First-principles data

SnCrAsO6 (space group P4_2nm, #102), at 300 K; r2SCAN+U; frequency below which phonons contribute 50% of κL in 100 nm grains: 128 cm^-1; frequency below which phonons contribute 90% of κL in 100 nm grains: 281 cm^-1
Ni4Zr3Sb2As2 (space group I-42m, #121); r2SCAN + SOC (remark: The undoped crystal's own electrons and holes change the coefficient by 10 μV/K or more up to 10¹⁸ per cm³ at 600 K and up to 10²⁰ at 900 K, and the second set's often at heavier doping and lower temperature too. Those values, of which some even have their sign reversed, hang on the gap, and on giving electrons and holes the same relaxation time. r2SCAN usually makes a gap too narrow. HSE06 gives these bands a gap of 0.75 eV); electrical conductivity per relaxation time σ/τ of the undoped material at 300 K: 2.2e-05 ×10¹⁸ per Ω m s; electrical conductivity per relaxation time σ/τ of the undoped material at 600 K: 0.023 ×10¹⁸ per Ω m s; electrical conductivity per relaxation time σ/τ of the undoped material at 900 K: 0.32 ×10¹⁸ per Ω m s
Pr3WO6Cl3 (space group P63/m), at 600 K; r2SCAN meta-GGA; κL along a: 1.3 W/m·K; lattice thermal conductivity along [010]: 1.3 W/m·K; κL,c: 2.8 W/m·K
scheelite-type VLuO4; r2SCAN meta-GGA; thermal pressure slope ∂Pth/∂T along a at 300 K: 3.1 MPa/K; b-axis thermal pressure coefficient at 300 K: 3.1 MPa/K; ∂Pc/∂T at constant strain at 300 K: 3.4 MPa/K